Computed values

A carbon atom occupying a lanthanum lattice site (C_{La}) in bixbyite La2O3 (at the 24d position, 6 × O at ⟨d⟩ = 2.45 Å) was studied in DFT (r2SCAN), where its dNN(C–O) at q = +1 equals 1.29 Å, its C dopant offset from the lattice site at q = +1 equals 1.57 Å, its dNN(C–O) at q = -1 equals 1.30 Å and its C dopant offset from the lattice site at q = -1 equals 1.88 Å. Within DD-RSH-CAM, C on O's site in Dy2O3 [Ia-3] is found to have a dNN(C–O) at q = +6 of 1.37 Å and a C dopant offset from the lattice site at q = +6 of 2.65 Å.